With HSE06, we obtain for monoclinic PtTl₂I₅Cl [No. 7] a computed least direct gap of 1.50 eV.
Calculations on Ni3GeP2 [Cc] with r2SCAN yield a density of 6.80 g/cm³, an energy above competing phases of 13 meV/atom, a cohesive energy of 4.51 eV/atom and a states at Fermi level of 0.33 per eV per atom.
With r2SCAN, we obtain for hexagonal NiCaO₃ [No. 186] (no spin) a formation energy of -1.87 eV/atom.
With r2SCAN+U, we obtain for Ca2CoO4 [P21/c] a computed least direct gap of 1.80 eV.
With r2SCAN+rVV10, we obtain for tetragonal Nb₄N₅ [No. 87] a density of 7.28 g/cm³, an energy above competing phases of 29 meV/atom, a cohesive energy of 6.97 eV/atom and a states at Fermi level of 0.19 per eV per atom.
With r2SCAN, we obtain for orthorhombic ZrMgCaO₄ [No. 26] a computed band gap of 3.44 eV.
With r2SCAN+rVV10, we obtain for triclinic FePbSbBr₇ [No. 2] a formation energy of -0.74 eV/atom.
With PBEsol, we obtain for SmBi2 [Cmcm] a PBEsol gap of the bands other than f, at the valence in the Hubbard-I limit of 0.0 eV.
With HSE06, we obtain for FeSc3O6 [Cm] a computed least direct gap of 4.49 eV.
With PBE, we obtain for LiSrP [P63/mmc] a formation energy of -1.01 eV/atom.
With r2SCAN, we obtain for triclinic MoKS₂ [No. 2] (no spin) a volume of 19.7 Å³/atom.
Measurements on FeP2 (Pnnm) find a density of 5.12 g/cm³ (X-ray). Calculations on marcasite-type FeP2 [Pnnm] with PBE yield a density of 5.13 g/cm³ and a cohesive energy of 4.53 eV/atom.
With HSE06, we obtain for monoclinic PbTl₂ThPo₄ [No. 10] a computed band gap of 1.12 eV.
As measured, FeBr2 (P-3m1) has a formation enthalpy of -249.8 kJ/mol (298 K). With r2SCAN+U+rVV10, we obtain for orthorhombic ferrous bromide (FeBr₂) [No. 58] a formation energy of -0.79 eV/atom.
Calculations on cubic carbon dioxide (CO₂) [No. 205] with DD-r2SCANH yield an excess of the least direct gap over the band gap by DD-r2SCANH of 0.00 eV.
With r2SCAN, we obtain for CsReF6 [P-1] a magnetic moment of 0.25 μB/atom.